First-principles data

Rb2AuCuSe2 (rubidium gold copper selenide) in C2/m, #12 (+2% axial strain along [100] at fixed cross-section) was studied in r2SCAN, where its average nearest-neighbor distance equals 2.741 Å, its shortest Au–neighbor distance in the first coordination shell equals 2.469 Å and its longest Au–neighbour distance in the first coordination sphere equals 2.631 Å. intermetallic YZr2Rh2Pt in I4/mmm, #139 was studied in PET-MAD-S 1.6 (machine-learned potential), where its V/N equals 19.0 Å3/atom. NaTlFe2S4 in C2 was studied in PBEsol, where its θD from the mean sound velocity equals 177.3 K. Cd3Hg3Se5Te in P3m1, #156 was studied in N12, where its second-order elastic constant C44 equals 13.39 GPa, its isotropic Poisson ratio (VRH) equals 0.349, its longitudinal sound velocity vl (polycrystalline) equals 3.118 km/s, its polycrystalline transverse sound velocity equals 1.501 km/s and its θD from the mean sound velocity equals 161.7 K.